Within DFT-LDA, Br2 Cl4 Mn1 Tl2 in I4/mmm, No. 139 is found to have a hole mass (harmonic mean over directions) of 0.606 m_e, a largest spin moment on one atom of 2.661 μB, a magnetocrystalline anisotropy (positive for an easy axis) of -0.084 meV/atom, a magnetocrystalline anisotropy per volume (positive for an easy axis) of -0.569 MJ/m³, an orbital moment of the most magnetic element of -0.001 μB and an energy of mixing from Tl2MnBr6 and Tl2MnCl6 in the Fm-3m structure of 0.558 meV/atom.
Within HSE06 hybrid DFT, Pt substituting for Pd in MoSi2-type Ti2Pd in I4/mmm (20% Pt) is found to have a density of states within about 0.4 eV of the Fermi level of 0.489 states/eV per atom.
C1 N2 Ti4 in P1, No. 1 was studied in GGA-PBEsol, where its volume equals 11 Å³/atom.
In1 O7 Sc1 Si2 in Imma, No. 74 was studied in r2SCAN meta-GGA, where its mean distance from Sc to its 2 nearest neighbours equals 2.018 Å.
A neutral Ru vacancy in Hf2Ru6C (hafnium ruthenium carbide) in Fm-3m, No. 225 (vs. pure elements, 36 atoms/cell) was studied in HSE06 hybrid DFT (remark: doubtful: it includes the strain energy of another functional's geometry), where its formation energy equals 2.4 eV.
the ordered InAs0.8Sb0.2(100) surface in Imm2, No. 44 (8.7 Å slab) was studied in GGA-PBEsol, where its surface energy equals 0.5 J/m2.
The (010) surface of HfCoSi (hafnium cobalt silicide) in Pnma, No. 62 (9.5 Å slab) was studied in vdW-DF2, where its calculated band gap equals 0.0 eV.
Within optPBE-vdW, a 2D form of B1 Be2 H3 O5 in P1, No. 1 (2-layer-thick film) (remark: doubtful) is found to have a work function of 2.5 eV.
Within r2SCAN meta-GGA, Br at the O position in B1 calcium oxide (sublattice concentration 1/16) (remark: doubtful: the moment doesn't fit the electron count, so bands are partly filled on this k-mesh) is found to have a net spin moment of the cell of 0.747 μB and a largest spin moment on one atom of 0.022 μB.
The (100) surface of Nb2Fe intermetallic in I4/mmm, No. 139 (6.2 Å slab) was studied in r2SCAN meta-GGA, where its net magnetic moment equals 0.7 μB/atom.
the Ge1 O8 Sr1 V2(100) surface in C2/m, No. 12 (12.6 Å slab) was studied in HSE06 hybrid DFT, where its calculated band gap equals 2.5 eV.
Neutral As on the Pt site in As1 Pt1 Sb1 in P213, No. 198 (vs. pure elements, 48 atoms/cell) was studied in HSE06 hybrid DFT (remark: doubtful: it includes the strain energy of another functional's geometry), where its formation energy equals 3.1 eV.
Neutral Ga on the P site in ordered Ga0.75Al0.25P0.25As0.75 in P3m1, No. 156 (vs. pure elements, 32 atoms/cell) was studied in HSE06 hybrid DFT (remark: doubtful: it includes the strain energy of another functional's geometry), where its formation energy equals 2.7 eV.
Nb3Mo5 in Im-3m was studied in r2SCAN meta-GGA, where its volume equals 16 Å³/atom.
P at the Mg position in cubic magnesium germanide (sublattice concentration 1/16) was studied in GAM (remark: doubtful), where its net spin moment of the cell equals 0.333 μB and its largest spin moment on one atom equals 0.009 μB.
Within DD-RSH-CAM, S substituting for O (4-fold site) in Mg2PdO4 in Cmmm (3.12% S) is found to have a calculated widest gap near the Fermi level of 4.152 eV and a calculated gap between filled and empty levels of 4.152 eV.